With DD-RSH-CAM, we obtain for titanium in an interstitial position (Tiᵢ) in CuAu-ordered AlGaAs₂ (#115) (alloy with an ordered atomic arrangement) a distance between Ti and its nearest neighbor Ga in the +2 charge state of 2.69 angstrom, a distance between Ti and its nearest neighbor Ga in the +1 charge state of 2.62 angstrom and a distance between Ti and its nearest neighbor Ga in the 0 charge state of 2.57 angstrom.